When ordered W0.5Mo0.5S1.5Te0.5 (space group Pm, No. 6) is calculated with r²SCAN+D3(BJ), the hole mass (harmonic mean over directions) is 0.918 m_e.

When NaLiTiTeO6 (space group R3, No. 146) is calculated with r2SCAN meta-GGA, the hole mass (harmonic mean over directions) is 3.701 m_e and the energy of mixing from Na2TiTeO6 and Li2TiTeO6 in the R3 structure is 4.695 meV/atom.

We ran TASK on Sr2CaP4 (space group Fdd2) and found that its hole mass (harmonic mean over directions) is 1.450 m_e.

When CsK2Li3Se3O12 (space group Imm2, No. 44) is calculated with SCAN+rVV10 (remark: doubtful), the hole mass (harmonic mean over directions) is 3.117 m_e.